First-principles data

- 1L Sb2Te3 in contact with Ta(110): r²SCAN+rVV10 with HSE06 band edges (remark: the sheet didn't stay whole; this method failed a lab check: a barrier's change between two contacts, against spectra) n-type Schottky barrier height -0.151 eV, p-type Schottky barrier height 0.885 eV
- orthorhombic BaTiO3(010) with a hexagonal Hf(10-11) overlayer: r²SCAN+rVV10 with HSE06 band edges (remark: this method failed a lab check: a barrier's change between two metals on one substrate) n-type Schottky barrier height 0.101 eV, p-type Schottky barrier height 3.41 eV
- P6/mmm TaB2(0001) on Cmm2 V2MoO8(010): r²SCAN+rVV10 with HSE06 band edges (remark: this method failed a lab check: a barrier's change between two metals on one substrate) n-type Schottky barrier height -0.0707 eV, p-type Schottky barrier height 2.02 eV
- monoclinic CaTiSiO5(100) with a hexagonal C(0001) overlayer: r²SCAN+rVV10 with HSE06 band edges (remark: this method failed a lab check: a barrier's change between two metals on one substrate) n-type Schottky barrier height 0.911 eV, p-type Schottky barrier height 3.83 eV
- cubic CaO(100) with a hexagonal CoSn(10-10) overlayer: r²SCAN+rVV10 with HSE06 band edges (remark: this method failed a lab check: a barrier's change between two metals on one substrate) n-type Schottky barrier height 2.27 eV, p-type Schottky barrier height 3.05 eV
- monoclinic Cu2GeS3(010) with a trigonal TiSe2(0001) overlayer, fit 2: r²SCAN+rVV10 with HSE06 band edges (remark: this method failed a lab check: a barrier's change between two metals on one substrate) n-type Schottky barrier height 0.618 eV, p-type Schottky barrier height 0.612 eV
- 1L GaSe in contact with V(110): r²SCAN+rVV10 with HSE06 band edges (remark: the sheet didn't stay whole; this method failed a lab check: a barrier's change between two contacts, against spectra) n-type Schottky barrier height 1.48 eV, p-type Schottky barrier height 1.51 eV
- P63/mmc Ti3Al(10-10) on R3m GeTe(11-20): r²SCAN+rVV10 with HSE06 band edges (remark: this method failed a lab check: a barrier's change between two metals on one substrate) n-type Schottky barrier height 0.674 eV